Relaxed structures from a DFT study of these cases:
- a 2-atom Nb cluster on Si(111), with one CH3 on each top Si atom
- a single Nb adatom on Si(111), with one CH3 on each top Si atom
- a 3-atom Nb cluster on Si(111), with one CH3 on each top Si atom
- a 4-atom Nb cluster on Si(111), with one CH3 on each top Si atom
- a 5-atom Nb cluster on Si(111), with one CH3 on each top Si atom
- a 6-atom Nb cluster on Si(111), with one CH3 on each top Si atom

They can include metastable forms and reference structures, such as a clean host or a free molecule. Learned potentials proposed many of the starting structures, and made any amorphous part.

A slab (C9H36Nb5Si54), relaxed in r2SCAN+rVV10 with the first 27 atoms held:
104
Lattice="11.531 0 0 -5.7655 9.9861 0 0 0 29.4" pbc="T T F"
H 1.919 1.111 2
H 5.762 1.111 2
H 9.606 1.111 2
H -0.003 4.44 2
H 3.841 4.44 2
H 7.684 4.44 2
H -1.925 7.769 2
H 1.919 7.769 2
H 5.762 7.769 2
Si 1.919 1.111 3.496
Si 5.762 1.111 3.496
Si 9.606 1.111 3.496
Si -0.003 4.44 3.496
Si 3.841 4.44 3.496
Si 7.684 4.44 3.496
Si -1.925 7.769 3.496
Si 1.919 7.769 3.496
Si 5.762 7.769 3.496
Si 3.841 0.002 4.28
Si 7.684 0.002 4.28
Si 11.528 0.002 4.28
Si 1.919 3.33 4.28
Si 5.762 3.33 4.28
Si 9.606 3.33 4.28
Si -0.003 6.659 4.28
Si 3.841 6.659 4.28
Si 7.684 6.659 4.28
Si 1.833 3.324 6.578
Si 5.792 3.346 6.554
Si 9.6 3.304 6.596
Si 3.821 6.643 6.646
Si -3.845 6.68 6.629
Si 3.822 0.03 6.723
Si -0.062 6.699 6.662
Si 5.769 9.937 6.66
Si 1.92 9.961 6.653
Si 7.676 2.209 7.349
Si 3.831 2.384 7.338
Si 1.851 5.532 7.338
Si -0.045 2.179 7.399
Si -1.958 5.506 7.39
Si 5.777 5.532 7.358
Si 3.835 8.859 7.495
Si -3.831 8.861 7.566
Si -0.009 8.916 7.573
Si 3.801 3.654 9.418
Si 2.033 0.951 9.463
Nb 4.623 1.095 9.537
Si 7.318 2.034 9.635
Si 1.895 5.21 9.639
Si -0.098 2.038 9.725
Si 5.579 5.293 9.677
Si -2.012 5.354 9.731
Si 3.778 8.784 9.881
Si -3.925 8.532 9.975
Si 0.021 8.603 10.032
Si 7.574 4.236 10.46
Si -0.074 4.253 10.491
Si 2.031 7.359 10.578
Si 5.641 7.449 10.653
Si -1.957 7.468 10.749
Si 8.48 0.592 11.075
Nb 2.187 2.862 11.229
Nb 5.332 2.927 11.274
Nb 0.43 0.218 11.382
Si 6.143 0.45 11.694
Nb 3.093 0.464 11.766
H 10.471 1.588 12.4
C 7.514 4.098 12.382
C 0.103 4.178 12.4
C 2.169 7.158 12.462
C 9.538 1.025 12.61
C -2.005 7.061 12.622
C 5.58 7.175 12.55
H 8.487 3.725 12.71
H 5.132 6.193 12.73
H 2.877 6.353 12.674
H -0.76 3.665 12.828
H 7.328 5.065 12.845
H 0.157 5.178 12.824
H -2.333 6.032 12.764
H 6.789 3.396 12.87
H 0.995 3.661 12.857
H 1.214 6.876 12.905
H 6.586 7.182 12.971
H 2.509 8.071 12.955
H -1.023 7.161 13.08
H 4.976 7.904 13.093
H 9.768 0.116 13.177
Si 3.763 2.678 13.203
H -2.691 7.711 13.172
H 8.986 1.669 13.301
C -0.106 9.638 13.38
C 1.263 0.187 13.489
H 0.347 8.667 13.568
H -1.185 9.539 13.585
H -4.936 9.228 13.848
H 2.319 0.168 13.864
H 6.021 0.358 14.133
H 0.826 1 14.08
C 3.624 2.682 15.101
H 2.626 2.386 15.43
H 4.346 1.991 15.545
H 3.832 3.679 15.498

A slab (C9H36Nb5Si54, net moment 0.8 μB), relaxed in PBEsol with the first 27 atoms held:
104
Lattice="11.531 0 0 -5.7655 9.9861 0 0 0 29.4" pbc="T T F"
H 1.919 1.111 2
H 5.762 1.111 2
H 9.606 1.111 2
H -0.003 4.44 2
H 3.841 4.44 2
H 7.684 4.44 2
H -1.925 7.769 2
H 1.919 7.769 2
H 5.762 7.769 2
Si 1.919 1.111 3.496
Si 5.762 1.111 3.496
Si 9.606 1.111 3.496
Si -0.003 4.44 3.496
Si 3.841 4.44 3.496
Si 7.684 4.44 3.496
Si -1.925 7.769 3.496
Si 1.919 7.769 3.496
Si 5.762 7.769 3.496
Si 3.841 0.002 4.28
Si 7.684 0.002 4.28
Si 11.528 0.002 4.28
Si 1.919 3.33 4.28
Si 5.762 3.33 4.28
Si 9.606 3.33 4.28
Si -0.003 6.659 4.28
Si 3.841 6.659 4.28
Si 7.684 6.659 4.28
Si -0.002 0.003 6.625
Si 3.841 0.003 6.622
Si 7.684 0 6.626
Si 1.923 3.327 6.621
Si 5.761 3.328 6.622
Si 9.604 3.33 6.625
Si -0.004 6.657 6.625
Si 3.843 6.657 6.625
Si 7.684 6.66 6.625
Si -0.001 2.225 7.392
Si 3.842 2.219 7.405
Si 7.681 2.22 7.395
Si -1.926 5.549 7.398
Si 1.92 5.545 7.393
Si 5.764 5.547 7.397
Si -3.846 8.881 7.399
Si -0.006 8.877 7.394
Si 3.843 8.877 7.397
Si 0.008 2.232 9.737
Si 7.665 2.227 9.74
Si 1.921 5.536 9.738
Si 5.762 5.534 9.744
Si -1.929 5.552 9.744
Si -3.838 8.889 9.746
Si -0.024 8.89 9.738
Si 3.842 8.879 9.748
Si 3.841 2.221 9.753
Si 1.917 1.117 10.545
Si 5.758 1.111 10.55
Si 9.603 1.131 10.483
Si -0.008 4.447 10.531
Si 3.841 4.438 10.545
Si 7.688 4.439 10.54
Si -1.929 7.766 10.54
Si 1.899 7.765 10.477
Si 5.776 7.76 10.499
C 9.624 1.134 12.402
C 1.918 1.152 12.45
C 3.87 4.417 12.448
C 7.697 4.41 12.447
C 0 4.462 12.439
C 1.926 7.724 12.398
C 5.818 7.744 12.427
C -1.935 7.762 12.448
C 5.742 1.076 12.453
H 10.682 0.996 12.723
H 2.997 7.524 12.681
H 5.048 0.302 12.818
H 8.996 0.27 12.768
H 2.927 0.957 12.847
H 1.602 2.142 12.814
H 9.213 2.078 12.806
H 7.092 3.575 12.835
H -0.635 3.658 12.843
H 3.177 3.659 12.846
H 4.879 4.168 12.814
H 1.019 4.319 12.832
H 8.722 4.296 12.833
H -0.39 5.418 12.825
H -2.526 6.918 12.837
H 1.282 6.902 12.769
H 5.136 6.936 12.789
H 6.85 7.567 12.783
H -2.367 8.694 12.847
H 1.579 8.7 12.81
H 5.462 8.758 12.778
H 1.236 0.403 12.893
H 6.734 0.853 12.885
H 5.412 2.042 12.866
H 7.286 5.343 12.866
H 3.598 5.392 12.892
H -0.915 7.67 12.851
Nb 9.829 0.305 14.825
Nb 2.669 7.955 14.826
Nb 5.163 8.069 14.858
Nb 2.214 9.836 16.439
Nb 4.128 8.649 17.006

A slab (C9H36Nb5Si54, net moment 1 μB), relaxed in rev-vdW-DF2 with the first 27 atoms held:
104
Lattice="11.531 0 0 -5.7655 9.9861 0 0 0 29.4" pbc="T T F"
H 1.919 1.111 2
H 5.762 1.111 2
H 9.606 1.111 2
H -0.003 4.44 2
H 3.841 4.44 2
H 7.684 4.44 2
H -1.925 7.769 2
H 1.919 7.769 2
H 5.762 7.769 2
Si 1.919 1.111 3.496
Si 5.762 1.111 3.496
Si 9.606 1.111 3.496
Si -0.003 4.44 3.496
Si 3.841 4.44 3.496
Si 7.684 4.44 3.496
Si -1.925 7.769 3.496
Si 1.919 7.769 3.496
Si 5.762 7.769 3.496
Si 3.841 0.002 4.28
Si 7.684 0.002 4.28
Si 11.528 0.002 4.28
Si 1.919 3.33 4.28
Si 5.762 3.33 4.28
Si 9.606 3.33 4.28
Si -0.003 6.659 4.28
Si 3.841 6.659 4.28
Si 7.684 6.659 4.28
Si 0 0.002 6.637
Si 3.842 0.002 6.635
Si 7.685 0 6.637
Si 1.919 3.331 6.633
Si 5.761 3.327 6.634
Si 9.605 3.331 6.637
Si -0.003 6.658 6.637
Si 3.844 6.657 6.637
Si 7.685 6.659 6.636
Si -0.003 2.223 7.425
Si 3.837 2.221 7.427
Si 7.683 2.219 7.426
Si -1.925 5.549 7.431
Si 1.92 5.549 7.427
Si 5.765 5.544 7.426
Si -3.842 8.878 7.428
Si -0.002 8.877 7.428
Si 3.843 8.877 7.427
Si 0.008 2.227 9.782
Si 3.836 2.221 9.783
Si 7.672 2.226 9.782
Si 1.924 5.541 9.785
Si 5.765 5.545 9.781
Si -1.927 5.55 9.789
Si -3.84 8.878 9.783
Si -0.008 8.88 9.784
Si 3.854 8.871 9.786
Si 9.606 1.118 10.541
Si 1.919 1.107 10.588
Si 5.754 1.112 10.575
Si -0.004 4.445 10.583
Si 3.847 4.438 10.588
Si 7.685 4.439 10.59
Si -1.923 7.767 10.591
Si 1.921 7.766 10.557
Si 5.778 7.76 10.577
C 1.896 1.11 12.503
C 5.711 1.111 12.484
C 9.607 1.118 12.473
C 3.852 4.437 12.502
C 7.692 4.418 12.507
C 0.004 4.453 12.5
C 5.801 7.729 12.485
C -1.921 7.765 12.507
C 1.935 7.757 12.487
H 8.971 0.266 12.826
H 10.64 0.978 12.842
H 9.188 2.07 12.847
H 2.981 7.664 12.843
H 1.247 0.313 12.897
H 5.04 0.325 12.86
H 6.699 0.927 12.938
H 2.903 0.952 12.912
H 1.526 2.071 12.891
H 5.35 2.073 12.874
H -0.626 3.646 12.902
H 3.206 3.641 12.899
H 7.115 3.569 12.901
H 1.021 4.313 12.894
H 4.866 4.272 12.892
H 8.719 4.337 12.893
H 7.256 5.34 12.917
H -0.386 5.404 12.891
H 3.495 5.396 12.907
H -2.508 6.923 12.9
H 1.346 6.907 12.872
H 5.189 6.907 12.881
H 6.825 7.592 12.862
H -0.9 7.681 12.907
H -2.357 8.692 12.906
H 1.482 8.7 12.858
H 5.411 8.657 12.933
Nb 9.309 0.654 15.063
Nb 2.33 8.419 15.154
Nb 6.971 0.429 16.163
Nb 4.592 8.586 16.228
Nb 2.949 9.645 17.598

A slab (C9H36Nb5Si54, net moment 0.8 μB), relaxed in PBEsol with the first 27 atoms held:
104
Lattice="11.531 0 0 -5.7655 9.9861 0 0 0 29.4" pbc="T T F"
H 1.919 1.111 2
H 5.762 1.111 2
H 9.606 1.111 2
H -0.003 4.44 2
H 3.841 4.44 2
H 7.684 4.44 2
H -1.925 7.769 2
H 1.919 7.769 2
H 5.762 7.769 2
Si 1.919 1.111 3.496
Si 5.762 1.111 3.496
Si 9.606 1.111 3.496
Si -0.003 4.44 3.496
Si 3.841 4.44 3.496
Si 7.684 4.44 3.496
Si -1.925 7.769 3.496
Si 1.919 7.769 3.496
Si 5.762 7.769 3.496
Si 3.841 0.002 4.28
Si 7.684 0.002 4.28
Si 11.528 0.002 4.28
Si 1.919 3.33 4.28
Si 5.762 3.33 4.28
Si 9.606 3.33 4.28
Si -0.003 6.659 4.28
Si 3.841 6.659 4.28
Si 7.684 6.659 4.28
Si -0.003 0.003 6.625
Si 3.839 0 6.625
Si 7.685 0 6.625
Si -1.924 3.332 6.622
Si 1.918 3.333 6.625
Si 5.764 3.33 6.626
Si -3.845 6.658 6.623
Si -0.007 6.657 6.621
Si 3.843 6.66 6.625
Si -0.003 2.223 7.401
Si 3.84 2.221 7.396
Si 7.688 2.221 7.395
Si -1.926 5.548 7.403
Si 5.766 5.549 7.397
Si 1.917 5.554 7.394
Si -3.848 8.876 7.399
Si -0.004 8.875 7.393
Si 3.842 8.879 7.4
Si -0.012 2.231 9.749
Si 3.839 2.222 9.747
Si 7.705 2.234 9.74
Si -1.924 5.549 9.75
Si 1.907 5.56 9.738
Si 5.783 5.557 9.743
Si -3.845 8.862 9.746
Si -0.005 8.865 9.738
Si 3.845 8.88 9.746
Si 1.906 1.102 10.502
Si 5.781 1.109 10.476
Si 9.61 1.108 10.543
Si -0.002 4.445 10.547
Si 3.844 4.459 10.484
Si -1.924 7.765 10.545
Si 1.923 7.776 10.531
Si 5.76 7.769 10.544
Si 7.691 4.441 10.55
C 1.891 1.096 12.431
C 5.753 1.064 12.399
C 3.814 4.463 12.404
C -1.955 7.74 12.448
C 1.909 7.795 12.44
C 9.62 1.11 12.45
C 7.708 4.415 12.454
C -0.007 4.48 12.451
C 5.748 7.744 12.45
H 4.678 0.87 12.676
H 2.759 4.273 12.715
H 6.396 0.236 12.759
H 2.564 0.277 12.789
H 10.222 0.272 12.839
H 0.863 0.944 12.813
H 6.108 2.035 12.821
H 10.045 2.047 12.843
H 2.276 2.107 12.764
H 4.481 3.635 12.777
H 8.393 3.635 12.823
H -1.02 4.303 12.845
H 4.171 5.431 12.805
H 0.326 5.464 12.817
H 6.344 6.905 12.843
H -1.279 6.965 12.845
H 2.538 6.99 12.849
H -2.969 7.515 12.814
H 4.721 7.64 12.834
H 0.887 7.657 12.829
H 2.301 8.751 12.824
H 8.603 1.01 12.86
H 0.661 3.72 12.897
H 6.715 4.208 12.892
H 8.052 5.38 12.857
H -1.661 8.707 12.896
H 6.166 8.675 12.868
Nb 5.057 1.242 14.802
Nb 2.577 1.435 14.828
Nb 3.609 3.683 14.823
Nb 5.632 3.247 16.176
Nb 3.726 2.058 16.959

A slab (C9H36Nb5Si54, net moment 1 μB), relaxed in rev-vdW-DF2 with the first 27 atoms held:
104
Lattice="11.531 0 0 -5.7655 9.9861 0 0 0 29.4" pbc="T T F"
H 1.919 1.111 2
H 5.762 1.111 2
H 9.606 1.111 2
H -0.003 4.44 2
H 3.841 4.44 2
H 7.684 4.44 2
H -1.925 7.769 2
H 1.919 7.769 2
H 5.762 7.769 2
Si 1.919 1.111 3.496
Si 5.762 1.111 3.496
Si 9.606 1.111 3.496
Si -0.003 4.44 3.496
Si 3.841 4.44 3.496
Si 7.684 4.44 3.496
Si -1.925 7.769 3.496
Si 1.919 7.769 3.496
Si 5.762 7.769 3.496
Si 3.841 0.002 4.28
Si 7.684 0.002 4.28
Si 11.528 0.002 4.28
Si 1.919 3.33 4.28
Si 5.762 3.33 4.28
Si 9.606 3.33 4.28
Si -0.003 6.659 4.28
Si 3.841 6.659 4.28
Si 7.684 6.659 4.28
Si 3.838 0 6.637
Si 7.685 0.001 6.637
Si 11.527 0.002 6.637
Si 1.916 3.331 6.637
Si 5.761 3.329 6.638
Si 9.606 3.331 6.634
Si -0.003 6.66 6.633
Si 3.842 6.66 6.637
Si 7.685 6.657 6.635
Si -0.006 2.221 7.428
Si 3.838 2.22 7.428
Si 7.685 2.22 7.425
Si 5.763 5.549 7.426
Si -1.922 5.55 7.426
Si 1.918 5.552 7.426
Si -3.849 8.874 7.427
Si -0.004 8.878 7.425
Si 3.841 8.878 7.431
Si -0.008 2.221 9.783
Si 3.826 2.216 9.787
Si 7.693 2.225 9.78
Si -1.921 5.55 9.78
Si 1.909 5.554 9.783
Si 5.771 5.552 9.782
Si -3.851 8.873 9.782
Si -0.007 8.866 9.783
Si 3.843 8.878 9.789
Si 5.763 1.109 10.541
Si 1.904 1.102 10.579
Si 9.606 1.109 10.589
Si -0.004 4.436 10.587
Si 3.839 4.447 10.551
Si 7.692 4.443 10.574
Si -1.932 7.766 10.585
Si 1.92 7.772 10.583
Si 5.761 7.766 10.591
C 1.884 1.081 12.489
C 5.755 1.116 12.477
C 9.609 1.114 12.505
C 0.016 4.442 12.501
C 7.732 4.445 12.483
C 3.83 4.454 12.48
C -1.935 7.766 12.5
C 1.906 7.788 12.501
C 5.754 7.751 12.507
H 4.71 0.988 12.83
H 6.169 2.089 12.823
H 4.48 3.616 12.84
H 2.803 4.301 12.849
H 2.491 0.256 12.889
H 6.382 0.292 12.861
H 10.201 0.276 12.899
H 0.861 0.957 12.872
H 8.59 1.027 12.91
H 2.286 2.01 12.925
H 10.042 2.045 12.898
H 0.662 3.645 12.899
H 8.392 3.652 12.864
H -0.993 4.287 12.909
H 6.739 4.275 12.933
H 0.388 5.401 12.888
H 4.233 5.411 12.853
H 8.104 5.404 12.871
H 6.339 6.908 12.904
H -1.288 6.971 12.897
H 2.523 6.976 12.912
H -2.949 7.598 12.891
H 0.885 7.661 12.889
H 4.729 7.659 12.896
H -1.581 8.725 12.905
H 2.304 8.737 12.888
H 6.182 8.679 12.912
Nb 5.452 1.663 15.074
Nb 4.212 3.878 15.134
Nb 3.13 1.887 16.19
Nb 6.489 3.767 16.173
Nb 4.892 2.7 17.591

A slab (C9H36Nb6Si54, net moment 2 μB), relaxed in r2SCAN+rVV10 with the first 27 atoms held:
105
Lattice="11.531 0 0 -5.7655 9.9861 0 0 0 29.4" pbc="T T F"
H 1.919 1.111 2
H 5.762 1.111 2
H 9.606 1.111 2
H -0.003 4.44 2
H 3.841 4.44 2
H 7.684 4.44 2
H -1.925 7.769 2
H 1.919 7.769 2
H 5.762 7.769 2
Si 1.919 1.111 3.496
Si 5.762 1.111 3.496
Si 9.606 1.111 3.496
Si -0.003 4.44 3.496
Si 3.841 4.44 3.496
Si 7.684 4.44 3.496
Si -1.925 7.769 3.496
Si 1.919 7.769 3.496
Si 5.762 7.769 3.496
Si 3.841 0.002 4.28
Si 7.684 0.002 4.28
Si 11.528 0.002 4.28
Si 1.919 3.33 4.28
Si 5.762 3.33 4.28
Si 9.606 3.33 4.28
Si -0.003 6.659 4.28
Si 3.841 6.659 4.28
Si 7.684 6.659 4.28
Si -0.001 0.002 6.629
Si 3.839 0.003 6.629
Si 7.683 0.001 6.629
Si 1.919 3.332 6.628
Si 5.759 3.33 6.628
Si 9.604 3.331 6.631
Si -0.006 6.662 6.629
Si 3.841 6.659 6.622
Si 7.682 6.661 6.629
Si -0.003 2.223 7.411
Si 3.838 2.221 7.414
Si 7.681 2.221 7.41
Si 5.76 5.549 7.409
Si -1.929 5.551 7.414
Si 1.919 5.554 7.403
Si -3.847 8.879 7.416
Si -0.004 8.88 7.414
Si 3.842 8.875 7.405
Si 1.928 5.562 9.75
Si 0.01 2.221 9.762
Si 3.838 2.221 9.764
Si 7.679 2.217 9.76
Si -1.931 5.562 9.766
Si 5.751 5.555 9.759
Si -3.848 8.88 9.767
Si -0.008 8.88 9.764
Si 3.845 8.863 9.752
Si 9.613 1.099 10.507
Si 7.674 4.443 10.531
Si 0.004 4.454 10.517
Si 1.924 1.109 10.568
Si 5.756 1.112 10.559
Si 3.835 4.439 10.555
Si -1.929 7.777 10.568
Si 1.915 7.777 10.555
Si 5.767 7.768 10.565
C 9.604 1.067 12.419
C 0.044 4.496 12.428
C 1.911 1.104 12.471
C 5.733 1.126 12.467
C 3.813 4.447 12.461
C 7.627 4.443 12.451
C 5.777 7.747 12.469
C -1.903 7.778 12.471
C 1.928 7.79 12.462
H 8.932 0.278 12.774
H 10.61 0.899 12.822
H 5.239 2.024 12.843
H 9.229 2.056 12.758
H 7.008 3.596 12.778
H -0.588 3.675 12.82
H 8.66 4.322 12.839
H 1.072 4.353 12.777
H 3.409 5.386 12.845
H 7.213 5.377 12.835
H -0.346 5.457 12.784
H -0.876 7.757 12.84
H 1.514 8.723 12.85
H 1.308 0.281 12.86
H 5.192 0.264 12.862
H 2.92 0.991 12.874
H 6.742 1.107 12.886
H 1.489 2.023 12.884
H 3.202 3.631 12.853
H 4.818 4.331 12.869
H -2.419 6.916 12.902
H 5.159 6.934 12.857
H 1.326 6.975 12.868
H 6.79 7.607 12.854
H 2.942 7.683 12.852
H -2.378 8.676 12.872
H 5.396 8.68 12.889
Nb 9.394 1.795 15.011
Nb 8.211 3.754 15.047
Nb -0.434 4.189 15.102
Nb 0.045 2.053 16.142
Nb -2.138 5.476 16.358
Nb -1.655 3.34 17.381

A slab (C9H36Nb6Si54, net moment 2 μB), relaxed in r2SCAN+rVV10 with the first 27 atoms held:
105
Lattice="11.531 0 0 -5.7655 9.9861 0 0 0 29.4" pbc="T T F"
H 1.919 1.111 2
H 5.762 1.111 2
H 9.606 1.111 2
H -0.003 4.44 2
H 3.841 4.44 2
H 7.684 4.44 2
H -1.925 7.769 2
H 1.919 7.769 2
H 5.762 7.769 2
Si 1.919 1.111 3.496
Si 5.762 1.111 3.496
Si 9.606 1.111 3.496
Si -0.003 4.44 3.496
Si 3.841 4.44 3.496
Si 7.684 4.44 3.496
Si -1.925 7.769 3.496
Si 1.919 7.769 3.496
Si 5.762 7.769 3.496
Si 3.841 0.002 4.28
Si 7.684 0.002 4.28
Si 11.528 0.002 4.28
Si 1.919 3.33 4.28
Si 5.762 3.33 4.28
Si 9.606 3.33 4.28
Si -0.003 6.659 4.28
Si 3.841 6.659 4.28
Si 7.684 6.659 4.28
Si 3.838 0.001 6.628
Si 7.684 0 6.628
Si 11.528 0.002 6.629
Si 1.918 3.331 6.628
Si 5.763 3.33 6.63
Si 9.607 3.329 6.628
Si -3.846 6.66 6.628
Si -0.004 6.659 6.621
Si 3.842 6.661 6.628
Si -0.002 2.221 7.413
Si 3.839 2.221 7.411
Si 7.685 2.219 7.41
Si -1.922 5.549 7.406
Si 5.764 5.55 7.413
Si 1.917 5.553 7.403
Si -3.847 8.877 7.414
Si -0.006 8.875 7.406
Si 3.841 8.88 7.414
Si 1.908 5.559 9.75
Si -0.002 2.22 9.762
Si 3.828 2.218 9.761
Si 7.687 2.215 9.759
Si -1.914 5.556 9.754
Si 5.764 5.562 9.764
Si -3.847 8.879 9.763
Si -0.008 8.863 9.753
Si 3.843 8.879 9.763
Si 5.754 1.098 10.514
Si 3.832 4.449 10.517
Si 7.694 4.443 10.518
Si 1.913 1.107 10.565
Si 9.61 1.111 10.558
Si 0 4.437 10.555
Si -1.931 7.768 10.563
Si 1.92 7.774 10.554
Si 5.764 7.777 10.566
C 5.749 1.075 12.428
C 7.742 4.441 12.437
C 3.784 4.486 12.429
C 1.918 1.095 12.468
C 9.625 1.122 12.466
C 0.018 4.443 12.462
C -1.938 7.747 12.467
C 1.908 7.793 12.461
C 5.751 7.779 12.468
H 6.425 0.294 12.794
H 4.743 0.897 12.823
H 10.096 2.03 12.848
H 6.108 2.07 12.766
H 8.367 3.597 12.76
H 4.404 3.658 12.824
H 6.709 4.308 12.82
H 2.753 4.354 12.772
H 0.429 5.378 12.848
H 4.184 5.442 12.788
H 8.147 5.379 12.823
H 2.321 8.729 12.843
H 2.486 0.247 12.855
H 10.181 0.271 12.861
H 0.903 1.018 12.862
H 8.613 1.08 12.878
H 2.37 1.996 12.89
H 0.622 3.621 12.853
H -0.989 4.335 12.867
H -1.321 6.933 12.854
H 6.305 6.936 12.891
H 2.512 6.981 12.872
H -2.95 7.61 12.855
H 0.895 7.687 12.851
H 4.731 7.713 12.855
H -1.554 8.68 12.883
H 6.194 8.694 12.864
Nb 6.015 1.85 15.038
Nb 7.19 3.812 15.024
Nb 4.29 4.219 15.114
Nb 3.885 2.096 16.256
Nb 5.985 5.575 16.256
Nb 5.571 3.456 17.387

A slab (C9H36Nb6Si54, net moment 2 μB), relaxed in r2SCAN+rVV10 with the first 27 atoms held:
105
Lattice="11.531 0 0 -5.7655 9.9861 0 0 0 29.4" pbc="T T F"
H 1.919 1.111 2
H 5.762 1.111 2
H 9.606 1.111 2
H -0.003 4.44 2
H 3.841 4.44 2
H 7.684 4.44 2
H -1.925 7.769 2
H 1.919 7.769 2
H 5.762 7.769 2
Si 1.919 1.111 3.496
Si 5.762 1.111 3.496
Si 9.606 1.111 3.496
Si -0.003 4.44 3.496
Si 3.841 4.44 3.496
Si 7.684 4.44 3.496
Si -1.925 7.769 3.496
Si 1.919 7.769 3.496
Si 5.762 7.769 3.496
Si 3.841 0.002 4.28
Si 7.684 0.002 4.28
Si 11.528 0.002 4.28
Si 1.919 3.33 4.28
Si 5.762 3.33 4.28
Si 9.606 3.33 4.28
Si -0.003 6.659 4.28
Si 3.841 6.659 4.28
Si 7.684 6.659 4.28
Si 3.841 0.002 6.631
Si 7.684 0.003 6.629
Si 11.526 0 6.629
Si 1.917 3.329 6.631
Si 5.759 3.332 6.631
Si 9.603 3.332 6.624
Si -0.005 6.658 6.627
Si 3.837 6.66 6.629
Si 7.685 6.658 6.625
Si -0.009 2.221 7.405
Si 3.838 2.221 7.422
Si 7.683 2.224 7.409
Si -1.927 5.549 7.411
Si 1.915 5.549 7.412
Si 5.762 5.553 7.408
Si -3.847 8.876 7.407
Si -0.002 8.876 7.41
Si 3.838 8.878 7.416
Si -0.019 2.228 9.751
Si 3.839 2.222 9.78
Si 7.687 2.227 9.758
Si -1.927 5.55 9.758
Si 1.904 5.555 9.761
Si 5.768 5.559 9.757
Si -3.846 8.87 9.753
Si -0.005 8.863 9.758
Si 3.835 8.878 9.767
Si 1.899 1.106 10.517
Si 5.772 1.097 10.526
Si 3.837 4.459 10.527
Si 9.6 1.111 10.556
Si -0.011 4.439 10.559
Si 7.682 4.445 10.555
Si -1.927 7.765 10.556
Si 1.918 7.767 10.568
Si 5.761 7.777 10.555
C 1.849 1.074 12.427
C 5.823 1.11 12.439
C 3.861 4.512 12.444
C 9.58 1.116 12.464
C -0.031 4.413 12.46
C 7.683 4.476 12.46
C -1.884 7.747 12.454
C 1.921 7.745 12.474
C 5.776 7.799 12.462
H 1.195 0.263 12.762
H 2.866 0.895 12.818
H 6.844 0.947 12.795
H 1.474 2.036 12.804
H 5.471 2.108 12.763
H -0.682 3.617 12.827
H 3.237 3.687 12.845
H 4.902 4.385 12.773
H 7.313 5.434 12.83
H 3.466 5.462 12.813
H -0.871 7.541 12.805
H 5.326 8.717 12.844
H 5.169 0.335 12.868
H 9.011 0.268 12.851
H 10.59 1.051 12.873
H 9.128 2.031 12.851
H 7.046 3.695 12.884
H 0.959 4.242 12.893
H 8.689 4.335 12.859
H -0.403 5.355 12.866
H 1.387 6.875 12.862
H -2.538 6.975 12.862
H 5.207 6.964 12.873
H 2.94 7.707 12.864
H 6.793 7.735 12.855
H 1.442 8.634 12.89
H -2.189 8.7 12.897
Nb 5.208 1.7 15.045
Nb 4.085 3.693 15.024
Nb 2.297 1.384 15.102
Nb -1.844 9.955 16.243
Nb 1.961 3.532 16.262
Nb 3.584 2.111 17.388

A slab (C9H36Nb6Si54, net moment 2 μB), relaxed in r2SCAN+rVV10 with the first 27 atoms held:
105
Lattice="11.531 0 0 -5.7655 9.9861 0 0 0 29.4" pbc="T T F"
H 1.919 1.111 2
H 5.762 1.111 2
H 9.606 1.111 2
H -0.003 4.44 2
H 3.841 4.44 2
H 7.684 4.44 2
H -1.925 7.769 2
H 1.919 7.769 2
H 5.762 7.769 2
Si 1.919 1.111 3.496
Si 5.762 1.111 3.496
Si 9.606 1.111 3.496
Si -0.003 4.44 3.496
Si 3.841 4.44 3.496
Si 7.684 4.44 3.496
Si -1.925 7.769 3.496
Si 1.919 7.769 3.496
Si 5.762 7.769 3.496
Si 3.841 0.002 4.28
Si 7.684 0.002 4.28
Si 11.528 0.002 4.28
Si 1.919 3.33 4.28
Si 5.762 3.33 4.28
Si 9.606 3.33 4.28
Si -0.003 6.659 4.28
Si 3.841 6.659 4.28
Si 7.684 6.659 4.28
Si 7.693 0.008 6.63
Si 1.937 3.313 6.642
Si 9.608 3.323 6.622
Si -3.839 6.648 6.604
Si -0.012 6.672 6.601
Si 3.836 6.664 6.628
Si 5.76 9.974 6.627
Si 3.841 0.06 6.657
Si 5.727 3.318 6.654
Si 0.001 2.209 7.394
Si 7.676 2.232 7.405
Si -1.916 5.547 7.373
Si 1.897 5.547 7.356
Si 5.768 5.551 7.378
Si -3.831 8.865 7.36
Si -0.005 8.886 7.373
Si 3.839 8.877 7.434
Si 3.826 2.254 7.616
Si -0.032 2.176 9.74
Si -1.889 5.535 9.708
Si 1.913 5.513 9.68
Si 5.838 5.603 9.713
Si -3.821 8.82 9.685
Si 0.043 8.804 9.702
Si 7.676 2.216 9.755
Si 3.843 8.859 9.796
Si 3.819 2.153 10.131
Si 5.809 1.012 10.538
Si 0.01 4.39 10.508
Si 7.726 4.454 10.522
Si -1.89 7.748 10.512
Si 1.931 7.698 10.549
Si 1.804 0.971 10.575
Si 9.584 1.104 10.572
Si 3.892 4.646 10.565
Si 5.8 7.779 10.553
H 7.194 0.264 12.391
C 1.589 0.601 12.428
C 6.23 0.773 12.406
Nb 4.995 3.13 12.363
C -0.16 4.371 12.404
C 7.818 4.619 12.425
H 2.435 4.833 12.439
C 3.555 4.915 12.411
C -1.814 7.813 12.41
C 9.604 1.185 12.488
C 1.854 7.66 12.463
C 5.839 7.664 12.46
H -3.663 9.622 12.547
H 0.521 0.422 12.597
H -1.127 3.931 12.649
Nb 2.514 2.694 12.67
H -2.951 5.354 12.686
H -0.139 5.377 12.824
H 3.72 5.909 12.836
H 1.571 6.673 12.825
H 5.423 6.713 12.793
H -0.921 7.305 12.778
H 6.861 7.716 12.833
H -1.771 8.845 12.765
H 5.516 0.117 12.927
H 9.473 0.197 12.937
H 10.535 1.604 12.87
H 8.799 1.817 12.86
H 8.088 3.689 12.925
H 6.879 4.963 12.873
H -2.678 7.348 12.885
H 2.825 7.9 12.9
H 1.126 8.362 12.86
H 5.274 8.473 12.926
H 6.472 1.656 13.047
H 0.559 3.782 13.026
H 5.79 3.283 14.265
Nb 4.555 1.682 14.604
Nb 2.193 0.805 14.659
Nb 4.111 4.199 14.656
H -1.938 9.965 15.28
Nb 2.17 3.046 15.38
